## tetragonal In5CoDy (space group P4/mmm, no. 123)
r²SCAN results
ε′(633 nm): 10
ε2 at 633 nm: 36

## trigonal BiSn8Ba3 (space group P3m1, no. 156)
r²SCAN results
ε′(633 nm): -9.9
ε2 at 633 nm: 27

## tetragonal InRh5Y2Ge2 (space group P4/mbm, no. 127)
r²SCAN results
ε′(633 nm): -0.24
ε2 at 633 nm: 19

## Sc5Sb (space group Cmmm)
r²SCAN results
ε′(633 nm): -0.57
ε2 at 633 nm: 12